HSE run on CdGa4Sb4S in No. 160, (11-20) surface plane, film 8.6 angstroms in thickness finished: surface energy σ = 0.48 J m-2
DFT-LDA run on CuInTe2 in Pmn21, (100) surface, 8.8 Å film (remark: doubtful: it includes the strain energy of another functional's geometry) finished: surface energy σ = 0.40 J m-2
HSE run on CaRuBN in P4/nmm, (100) surface, 7.1 Å film (remark: doubtful: it includes the strain energy of another functional's geometry) finished: surface energy σ = 1.70 J m-2
HSE run on Mn2Co4Ga2C (manganese cobalt gallium carbide) in No. 139, (101) surface plane, film 16.8 angstroms in thickness (remark: doubtful: it includes the strain energy of another functional's geometry) finished: surface energy σ = 1.27 J m-2